monoclinic ZrO2 (space group P21/c), Mn on Zr's site, charge 0, spin 3/2, about C1 symmetry, nucleus: Zr with 7 O at 2.06 to 2.28 Å, 3.3 Å from the atom with the most spin; HSE06 (remark: hardly checked against measurements for such a metal; the isotropic part lacks core polarization); ⁹¹Zr anisotropic hyperfine coupling constant b (A∥ = a + 2b) -0.46 MHz